HSE06 (relaxed in HSE06) predicts that the F_O defect in a-In-Ga-Zn-O with a cation ratio of In:Ga:Zn = 3:1:1 (O site, original bond lengths 1.91 Å (Zn), 2.02 Å (In), 2.03 Å (In), Fermi energy at the CBM, relative to ½F2 and ½O2) (remark: a learned potential made the glass; not checked against measurements; one site in one model) has a formation energy (charge +1) of -1.07 eV.
optB88-vdW//rev-vdW-DF2 predicts that the elementary step *HCHO → *HCO + *H on the Ni/Si-terminated (010) facet of NiSi in the cell setting with b < a < c (remark: not checked against measurements) has a reaction energy (each species adsorbed separately) of 0.33 eV.